Task: estimate the ωB97M-V//ωB97X-D3(BJ) result for the gas-phase dissociative ionization e⁻ + Si(nPr)Cl2 → Si(nPr)Cl + Cl⁺ + 2 e⁻ (remark: not checked against measurements).
Answer: thermochemical threshold energy at 0 K 16.28 eV

Q: What does PBE0-D3(BJ)//ωB97X-D3(BJ) give for the gas-phase dissociative ionization e⁻ + InMe2(NEtMe) → InMe2 + NEtMe⁺ (rearranged) + 2 e⁻ (remark: not checked against measurements)?
A: The thermochemical threshold energy at 0 K is 7.79 eV.

Q: What does r2SCAN-D4//ωB97X-D3(BJ) give for the gas-phase dissociative electron attachment e⁻ + Si(NEt2) → Si + NEt2⁻ (remark: not checked against measurements)?
A: The thermochemical threshold energy at 0 K is 3.14 eV.

Task: estimate the ωB97M-V//ωB97X-D3(BJ) result for the gas-phase dissociative electron attachment e⁻ + Hf(NH2)2(NMe2)2 → Hf(NH2)(NMe2)2⁻ + NH2 (remark: not checked against measurements).
Answer: thermochemical threshold energy at 0 K 4.48 eV

Q: What does PBE0-D3(BJ)//ωB97X-D3(BJ) give for the gas-phase ion-pair formation e⁻ + Y(MeCp)2 → Y(MeCp)⁺ + MeCp⁻ + e⁻ (remark: not checked against measurements)?
A: The thermochemical threshold energy at 0 K is 7.86 eV.

Q: What does ωB97M-V//ωB97X-D3(BJ) give for the gas-phase dissociative electron attachment e⁻ + SnMeI2 → SnMeI + I⁻ (remark: not checked against measurements)?
A: The thermochemical threshold energy at 0 K is -1.58 eV.

Task: estimate the CCSD(T)//ωB97X-D3(BJ) result for the gas-phase dissociative ionization e⁻ + NHtBu → NtBu + H⁺ + 2 e⁻ (parent molecule: tert-butylaminyl radical) (remark: not checked against measurements).
Answer: thermochemical threshold energy at 0 K 17.24 eV

Q: What does PBE0-D3(BJ)//ωB97X-D3(BJ) give for the gas-phase dissociative ionization e⁻ + Ir(MeCp)(C2H4)2 → Ir(MeCp)(C2H4)⁺ + C2H4 + 2 e⁻ (remark: not checked against measurements)?
A: The thermochemical threshold energy at 0 K is 8.82 eV.